PET-OMat-S (machine-learned potential) run on SnGe4C in P3m1 finished: E_f = 0.5 eV atom⁻¹
MACE-MPA-0 (machine-learned potential) run on TlInBi2 in P4/mmm, #123 finished: E_f = 0.0 eV atom⁻¹
PET-MAD-S 1.6 (machine-learned potential) run on W10GeSi5 in Fmm2, #42 finished: E_f = -0.1 eV atom⁻¹
DFT (PBEsol) run on PbRu3O8 in Cmmm, #65 finished: E_f = -1.0 eV atom⁻¹
MACE-MPA-0 (machine-learned potential) run on antiperovskite Sr3SnO finished: E_f = -1.6 eV atom⁻¹
r2SCAN meta-GGA run on K4Cd2CS2 in P4/mmm finished: E_f = -0.1 eV atom⁻¹
vdW-DF run on Li3Sn2Bi2 in C2/m, #12 finished: E_f = -0.2 eV atom⁻¹
PET-MAD-S 1.6+D3(BJ) (machine-learned potential) run on CaIn2Se4 in I-4, #82 finished: E_f = -1.1 eV atom⁻¹
r²SCAN+rVV10 run on Ni2CuSn in Pmm2, #25 (remark: doubtful: it includes the strain energy of another functional's geometry) finished: E_f = -0.1 eV atom⁻¹
MACE-MPA-0 (machine-learned potential) run on K2NiF4-type Ca2SiO4 finished: E_f = -3.0 eV atom⁻¹ [experiment: Ca2SiO4 (β (larnite), P21/c): formation enthalpy = -2255 kJ/mol, or -3.339 eV/atom (298.15 K)]
MACE-MPA-0 (machine-learned potential) run on LiPbGe in P63/mmc, #194 finished: E_f = 0.0 eV atom⁻¹
DFT (PBE) run on AgAu3Se2 in R-3m, #166 finished: E_f = 0.1 eV atom⁻¹